[rVV10] trigonal ordered VS1.5Te0.5 (P3m1): bulk modulus = 37 GPa